{"formula": "AgNa4Cl5", "sg": "Immm", "case": "constrained to the KNa4Cl5 lattice", "xc": "PET-OMAD-S+D3(BJ) (machine-learned potential)", "Voigt–Reuss–Hill shear modulus [GPa]": 12.27, "aggregate Young's modulus Y (VRH) [GPa]": 30.94, "ν_H": 0.261, "longitudinal sound speed in the polycrystalline material [km/s]": 3.696, "S-wave velocity of the polycrystalline material [km/s]": 2.101, "θ_D^el [K]": 246.2}
{"formula": "Zr5NiZn4", "sg": "P4/mmm", "case": "+1.6% (001) biaxial strain", "xc": "PBEsol", "mean atomic volume [Å3/atom]": 17.5}
{"formula": "In6AlSb7", "sg": "R3m", "xc": "SevenNet-0 (machine-learned potential)", "remark": "without LO-TO splitting", "highest-frequency Γ mode without LO–TO splitting [1/cm]": 262}
{"formula": "Ga4As3Sb", "sg": "P-4m2", "xc": "PBEsol", "elastic stiffness coefficient c44 [GPa]": 46.43, "ν_H": 0.258, "Vickers hardness predicted by an empirical model [GPa]": 5.567, "longitudinal sound speed in the polycrystalline material [km/s]": 4.604, "S-wave velocity of the polycrystalline material [km/s]": 2.629, "θ_D^el [K]": 300.1}
{"formula": "Cs2FeBrF6", "sg": "I4/mmm", "case": "-1.2% uniaxial strain along [110]", "xc": "LDA+U", "total magnetic moment per atom [μ_B/atom]": 0.50}
{"formula": "Si3GeC6", "sg": "Cm", "case": "under uniaxial strain of -2.4% in the [100] direction", "xc": "r2SCAN", "50th-percentile optical transition energy [eV]": 7.494, "E(ε) − E(0) [meV atom⁻¹]": 10.58, "uniaxial stress (tension positive) [GPa]": -14.41}
{"formula": "Hf2Te", "sg": "C2/m", "case": "+2% (001) biaxial strain", "xc": "r²SCAN+SOC", "DOS near E_F (about ±0.4 eV) [states/eV per atom]": 0.669}
{"formula": "alpha-quartz silicon dioxide", "case": "strained +2.4% in shear between [11-20] and [0001]", "xc": "LDA", "E(ε) − E(0) [meV atom⁻¹]": 1.153, "shear stress [GPa]": 1.233}
{"formula": "SnIrF6", "sg": "R-3", "case": "constrained to the PbIrF6 lattice", "xc": "r2SCAN", "total magnetic moment per atom [μ_B/atom]": 0.12}
{"formula": "C18H12N4", "sg": "P-1", "xc": "r²SCAN+D3(BJ)", "longest C bond length in the first coordination shell [Å]": 1.441}
{"formula": "MgBe3S3Se", "sg": "Pmm2", "xc": "PET-OMat-S (machine-learned potential)", "Voigt–Reuss–Hill shear modulus [GPa]": 43.13, "aggregate Young's modulus Y (VRH) [GPa]": 108.8, "ν_H": 0.262, "longitudinal sound speed in the polycrystalline material [km/s]": 6.982, "S-wave velocity of the polycrystalline material [km/s]": 3.965, "θ_D^el [K]": 509.0}
{"formula": "P4N6O", "sg": "Pnnm", "xc": "HSE06", "E_f [eV atom⁻¹]": -0.61}
{"formula": "CsKTeSe", "sg": "P3m1", "case": "-1.2% uniaxial strain along [11-20]", "xc": "LDA", "E(ε) − E(0) [meV atom⁻¹]": 0.306, "uniaxial stress (tension positive) [GPa]": -0.184}
{"formula": "Ir2Rh3Ag", "sg": "P3m1", "case": "+1.5% uniaxial strain along [0001]", "xc": "r2SCAN", "mean atomic volume [Å3/atom]": 14.6}
{"formula": "Cd5Hg2S7", "sg": "R3m", "xc": "r2SCAN", "CBM effective mass [m_0]": 0.10}
{"formula": "eta-AuSn4", "sg": "Ccce", "xc": "HSE06", "remark": "doubtful: the k-mesh, or the interpolation on it, may be too coarse", "DOS near E_F (about ±0.2 eV) [states/eV per atom]": 0.361}
{"formula": "Ni2Pd4Ge3", "sg": "Amm2", "case": "-2% (001) biaxial strain", "xc": "PBEsol", "theoretical bandgap [eV]": 0.00}
{"formula": "AgSc2AlO5", "sg": "P3m1", "xc": "AK13", "reciprocal of the direction-averaged inverse hole effective mass [m_0]": 1.994, "50th-percentile optical transition energy [eV]": 7.664}
{"formula": "Au2Ga", "sg": "Fm-3m", "xc": "PBEsol", "theoretical bandgap [eV]": 0.00}
{"formula": "WRu2Al6", "sg": "Fmmm", "xc": "MS0", "DOS near E_F (about ±0.2 eV) [states/eV per atom]": 0.690}
{"formula": "KLiAgF6", "sg": "P-31c", "xc": "PBEsol", "remark": "doubtful: the average over energy may be far from the value at the Fermi level itself, and can even change the other way", "DOS near E_F (about ±0.4 eV) [states/eV per atom]": 0.608}
{"formula": "lead metavanadate (PbV2O6)", "sg": "P-31m", "xc": "PBEsol", "mean atomic volume [Å3/atom]": 12.5}
{"formula": "Cs2MgPb", "sg": "Cmcm", "xc": "HSE06", "mean atomic volume [Å3/atom]": 49.6}
{"formula": "Sr2Cu2HfSe5", "sg": "C2/m", "xc": "PET-OMat-S (machine-learned potential)", "remark": "without LO-TO splitting", "highest-frequency Γ mode without LO–TO splitting [1/cm]": 200}